Computed values

r2SCAN gives Hf2V2CN2 (Imm2) (on the lattice of Hf2Nb2CN2) a density of states within about 0.2 eV of the Fermi level of 0.541 states/eV per atom.
WC gives PtCo2 (No. 63) a density of states within about 0.2 eV of the Fermi level of 1.008 states/eV per atom, a spin polarisation near the Fermi level of -69.32 % and a largest spin moment on one atom of 1.824 μB.
PBEsol predicts that ScMnNi4 (No. 216) has a density of states within about 0.2 eV of the Fermi level of 0.870 states/eV per atom, a spin polarisation near the Fermi level of -43.95 %, a shear modulus (Hill average) of 81.99 GPa, a Young's modulus (Hill average) of 212.1 GPa, an elastic constant C11 of 259.9 GPa and an elastic constant C12 of 126.8 GPa.
r2SCAN gives Co4Cu5 (No. 139) (remark: doubtful: the cell isn't fully relaxed) a density of states within about 0.2 eV of the Fermi level of 0.687 states/eV per atom, a spin polarisation near the Fermi level of -58.48 % and a largest spin moment on one atom of 1.954 μB.
SOGGA predicts that ordered RuGa0.5Al0.5 (No. 225) (cell parameters taken from Co2GaAl) has a density of states within about 0.2 eV of the Fermi level of 0.651 states/eV per atom and a mean Fermi velocity of 6.028 10⁵ m/s.
PBEsol+D3(BJ) predicts that GaGe2Sb (No. 122) has a density of states within about 0.2 eV of the Fermi level of 0.037 states/eV per atom.
PBEsol gives Zr2RuPd (Fm-3m) a density of states within about 0.2 eV of the Fermi level of 0.826 states/eV per atom, a mean Fermi velocity of 4.588 10⁵ m/s, a shear modulus (Hill average) of 34.08 GPa, a Young's modulus (Hill average) of 95.99 GPa, an elastic constant C11 of 197.8 GPa and an elastic constant C12 of 163.0 GPa.
MS-PBEl gives HfPdAgAl (F-43m) a density of states within about 0.2 eV of the Fermi level of 0.390 states/eV per atom and a mean Fermi velocity of 5.409 10⁵ m/s.
HSE06 predicts that CaCuO2 (No. 123) (-0.8% (110) biaxial strain) has a density of states within about 0.2 eV of the Fermi level of 0.138 states/eV per atom.
OFR2 gives Mg3Pt2Au (No. 123) a density of states within about 0.2 eV of the Fermi level of 0.248 states/eV per atom.
GAM predicts that CoNiFe (No. 44) has a density of states within about 0.2 eV of the Fermi level of 1.128 states/eV per atom, a mean Fermi velocity of 2.466 10⁵ m/s, a spin polarisation near the Fermi level of -76.41 % and a largest spin moment on one atom of 2.836 μB.
PBEsol gives Y2InS (R-3m) (on the lattice of Sc2InS) a density of states within about 0.2 eV of the Fermi level of 0.494 states/eV per atom, a Drude plasma energy (mean over directions) of 4.027 eV, a Drude plasma energy (in the basal plane) of 4.230 eV, a Drude plasma energy (along c) of 3.590 eV, a resistivity times mean free path, ρλ (mean over directions) of 16.71 10⁻¹⁶ Ω m² and a resistivity times mean free path, ρλ (in the basal plane) of 15.45 10⁻¹⁶ Ω m².
LDA gives ordered Ti0.25Zr0.75N (No. 47) a density of states within about 0.2 eV of the Fermi level of 0.354 states/eV per atom.
PBEsol predicts that NiCuAg3 (No. 8) (under an applied pressure of 8 GPa) has a density of states within about 0.2 eV of the Fermi level of 0.411 states/eV per atom.
HSE06 predicts that BaRuP (No. 129) has a density of states within about 0.2 eV of the Fermi level of 0.452 states/eV per atom, a shear modulus (Hill average) of 21.68 GPa, a Young's modulus (Hill average) of 55.22 GPa, an elastic constant C11 of 148.0 GPa, an elastic constant C12 of 36.61 GPa and an elastic constant C13 of 10.90 GPa.
AM05 predicts that Cs2NaCdF6 (No. 225) (+3.6% (001) biaxial strain) has a density of states within about 0.2 eV of the Fermi level of 0.956 states/eV per atom, an energy relative to the unstrained cell of 9.289 meV/atom and a mean in-plane stress, positive in tension of 2.136 GPa.